First-principles data

When Sn$_3$CGe$_2$ (#119) (+2.25% biaxial strain in the (001) plane) is calculated with DFT-PBE, the out-of-plane strain ε$_⊥$ for the (001) orientation is -2.096 %.

When α-copper indium diselenide (-1% biaxial strain in the (001) plane) is calculated with DFT-PBE, the out-of-plane strain ε$_⊥$ for the (001) orientation is 1.270 %.